Task: estimate the r²SCAN result for TaW2Al (Fm-3m, #225).
Answer: density of states within about 0.2 eV of the Fermi level 0.922 states/eV per atom and mean Fermi velocity 4.288 10⁵ m/s

Task: estimate the DFT-LDA result for Ta2Ru3IrCo2 (Pmm2).
Answer: density of states within about 0.2 eV of the Fermi level 1.003 states/eV per atom

Task: estimate the vdW-DF2 result for Co3N (P6322).
Answer: density of states within about 0.2 eV of the Fermi level 1.300 states/eV per atom, spin polarisation near the Fermi level -35.83 % and largest spin moment on one atom 0.706 μB

Task: estimate the GGA-PBEsol result for MnAu6Li (C2/m).
Answer: density of states within about 0.2 eV of the Fermi level 0.343 states/eV per atom, spin polarisation near the Fermi level -23.06 % and largest spin moment on one atom 4.021 μB